Computed values

Crystal, Case, Theory, Remark, Result
dissociation of adsorbed N2H4 into adsorbed NH2NH and H on NH-precovered Ir(111) (7.8 NH per nm²), 1.03 nm² surface supercell, RPBE//rev-vdW-DF2, "the layer rearranges into a higher form than its reference, and a lower one may exist; the reactant is unbound in this method, so this means little", transition-state energy relative to the adsorbed reactant 0.93 eV
reaction Mo(PhEt)2* → Mo(cyclo[C(CHCH3)CHCHCHCHCH])(PhEt)* + H* on Mo(321), PhEt: ethylbenzene, rev-vdW-DF2, this method missed its lab check, "transition-state energy relative to the adsorbed reactant 0.42 eV; apparent activation barrier, referenced to the gas-phase reactant -5.33 eV"
"loss of one H atom from adsorbed CH3CH2CH3 to the N/Ti-terminated TiN(100) surface, leaving CH3CHCH3* and H*", -, RPBE//rev-vdW-DF2, "the reactant is unbound in this method, so this means little", transition-state energy relative to the adsorbed reactant 1.78 eV
"loss of one H atom from adsorbed Ir(CH2CHCH2)3 to the Al/Ir-terminated IrAl(110) surface, leaving Ir(CH2CHCH2)2(CH2CHCH)* and H*", -, rev-vdW-DF2, "this method missed its lab check; the barrier may be too low, as DFT didn't follow the whole path", "transition-state energy relative to the adsorbed reactant 0.29 eV; apparent activation barrier, referenced to the gas-phase reactant -0.44 eV"
cleavage of a bond to H in BHN(C(CH3)(NCH3))(CH3)* forming BN(C(CH3)(NCH3))(CH3)* and H* on ruthenium (0001), -, optB88-vdW//rev-vdW-DF2, the same calculation in rev-vdW-DF2 missed its lab check, transition-state energy relative to the adsorbed reactant 0.24 eV
splitting of surface-bound Mo(NH)F3 into surface-bound Mo(NH)F2 and one fluorine adatom on the (001) face of beta-Mo2N terminated by molybdenum and nitrogen, -, optB88-vdW//rev-vdW-DF2, the same calculation in rev-vdW-DF2 missed its lab check, transition-state energy relative to the adsorbed reactant 1.05 eV
the reaction Al(CH3)3F* → Al(CH3)3* + F* on Al-terminated Al3Ta(110), -, RPBE//rev-vdW-DF2, "only an estimate, as no saddle converged", transition-state energy relative to the adsorbed reactant 0.63 eV
"loss of one H atom from adsorbed SiH2N(CH3)2 to the Ni/Si-terminated NiSi(111) surface, leaving SiHN(CH3)2* and H*", -, optB88-vdW//rev-vdW-DF2, the same calculation in rev-vdW-DF2 missed its lab check; the surface itself rearranges, transition-state energy relative to the adsorbed reactant 0.77 eV
"loss of one O atom from adsorbed CH3C(O)CHC(CH2)O to the Co/Si-terminated CoSi(100) surface, leaving CH3CCHC(CH2)O* and O*", -, rev-vdW-DF2, this method missed its lab check, transition-state energy relative to the adsorbed reactant 1.34 eV
surface reaction SiF3(ads) → SiF2(ads) + F(ads) on C49-TiSi2(021) with Si termination (lattice parameters a < c < b), -, RPBE//rev-vdW-DF2, -, transition-state energy relative to the adsorbed reactant 0.79 eV
"loss of one H atom from adsorbed SiHF3 to the Si/Ti-terminated Ti5Si3(0001) surface, leaving SiF3* and H*", -, r²SCAN+rVV10//rev-vdW-DF2, "the same calculation in rev-vdW-DF2 missed its lab check; run without spin, with rev-vdW-DF2's change with spin added; the program warned about an electronic state; the barrier may be too low, as DFT didn't follow the whole path; it probably has a faster way to split", "transition-state energy relative to the adsorbed reactant 0.43 eV; apparent activation barrier, referenced to the gas-phase reactant -1.67 eV"
HCN* dissociation to CN* + H* at the (110) surface of tungsten, -, rev-vdW-DF2, this method missed its lab check, "transition-state energy relative to the adsorbed reactant 1.19 eV; apparent activation barrier, referenced to the gas-phase reactant -2.43 eV"
the reaction Ta(NH)Br2* → TaNBr2* + H* on N-terminated ε-TaN(10-11), -, r²SCAN+rVV10//rev-vdW-DF2, the same calculation in rev-vdW-DF2 missed its lab check, transition-state energy relative to the adsorbed reactant 1.06 eV
the reaction Al(CH3)3I* → Al(CH3)3* + I* on Al-terminated γ-TiAl(110), -, rev-vdW-DF2, "this method missed its lab check; only an estimate, as no saddle converged", transition-state energy relative to the adsorbed reactant 0.26 eV
the reaction SiI2* → SiI* + I* on Si-terminated tetragonal MoSi2(112), -, r²SCAN+rVV10//rev-vdW-DF2, the same calculation in rev-vdW-DF2 missed its lab check; a pose with a barely broken bond is lower, transition-state energy relative to the adsorbed reactant 0.06 eV
the reaction Hf(NH3)* → Hf(NH2)* + H* on Hf/N-terminated HfN(100), -, RPBE//rev-vdW-DF2, "the program warned about an electronic state; the barrier may be too low, as DFT didn't follow the whole path", transition-state energy relative to the adsorbed reactant 0.36 eV